Q: What does DFT (r2SCAN) give for Na2AgTcF8 (Cmmm)?
A: The average silver spin moment with its induced spin polarisation included is 1 μ_B and the average technetium spin moment with its induced spin polarisation included is 3 μ_B.

Task: estimate the r2SCAN+U result for CaCuMg6O8 (P4/mmm, No. 123).
Answer: average copper spin moment with its induced spin polarisation included 1 μ_B

Q: What does DFT (r2SCAN) give for TiPdZn (I4mm, No. 107)?
A: The average titanium spin moment with its induced spin polarisation included is 0.63 μ_B.

Q: What does r2SCAN+U+rVV10 give for RbCu2SnCl8 (P-1, No. 2)?
A: The average copper spin moment with its induced spin polarisation included is 0.50 μ_B.

Task: estimate the DFT (r2SCAN) result for Ti6FeAs2 (P-62m) (remark: With all its spins parallel, the crystal lies 0.79 meV per spin above this order in r2SCAN, which is far more than in the model. So its spins don't follow the model, and none of these values can be relied on).
Answer: average iron spin moment with its induced spin polarisation included 0.51 μ_B

Task: estimate the DFT (r2SCAN) result for RbMnIO6 (P312).
Answer: average manganese spin moment with its induced spin polarisation included 3 μ_B

Task: estimate the DFT (r2SCAN) result for Na2MnRh2Se6 (C2/m, No. 12).
Answer: average manganese spin moment with its induced spin polarisation included 3 μ_B

Task: estimate the r2SCAN+U result for CuTi2O2(PO4)2 (P2_1/c, No. 14).
Answer: average copper spin moment with its induced spin polarisation included 1 μ_B

Task: estimate the r2SCAN+U result for Li3Ni2SbO6 (C2/m).
Answer: average nickel spin moment with its induced spin polarisation included 2 μ_B

Task: estimate the r2SCAN+U result for ZrVO4 (I4_1md, No. 109).
Answer: average vanadium spin moment with its induced spin polarisation included 1 μ_B

Q: What does r2SCAN+U give for CsCl-type europium sulphide?
A: The average europium spin moment with its induced spin polarisation included is 6.99 μ_B.

Task: estimate the r2SCAN+U+rVV10 result for FeSbO2Br (P21).
Answer: average iron spin moment with its induced spin polarisation included 4 μ_B

Q: What does DFT (r2SCAN) give for FeAuTe4 (C2/m, No. 12)?
A: The average iron spin moment with its induced spin polarisation included is 2.65 μ_B.

Task: estimate the r2SCAN+U result for CoW3(PO4)6 (R3, No. 146).
Answer: average cobalt spin moment with its induced spin polarisation included 3 μ_B

Task: estimate the DFT (r2SCAN) result for FeAlW2O8 (P-1, No. 2).
Answer: average iron spin moment with its induced spin polarisation included 3.78 μ_B

Task: estimate the DFT (r2SCAN) result for Fe(SO4)2 (C2/m, No. 12).
Answer: average iron spin moment with its induced spin polarisation included 3.98 μ_B

Q: What does r2SCAN+U give for BiMg2MnO6 (Cmcm, No. 63)?
A: The average manganese spin moment with its induced spin polarisation included is 2 μ_B.

Q: What does DFT (r2SCAN) give for Sr2NiO3F (I4mm, No. 107)?
A: The average nickel spin moment with its induced spin polarisation included is 1 μ_B.

Q: What does r2SCAN+U+rVV10 give for Na2TlTiBr6 (P1, No. 1)?
A: The average titanium spin moment with its induced spin polarisation included is 1 μ_B.

Q: What does r2SCAN+U give for NaMgNiAtO6 (P312, No. 149)?
A: The average nickel spin moment with its induced spin polarisation included is 2 μ_B.

Q: What does r2SCAN+U give for green phase BaHo2CuO5?
A: The average copper spin moment with its induced spin polarisation included is 1 μ_B.

Task: estimate the DFT (r2SCAN) result for alpha-copper diarsenate.
Answer: average copper spin moment with its induced spin polarisation included 1 μ_B

Q: What does DFT (r2SCAN) give for CuZnRhO4 (Imma, No. 74)?
A: The average copper spin moment with its induced spin polarisation included is 0.77 μ_B and the average rhodium spin moment with its induced spin polarisation included is 0.77 μ_B.

Q: What does DFT (r2SCAN) give for VRhPt (C2/m)?
A: The average vanadium spin moment with its induced spin polarisation included is 0.73 μ_B.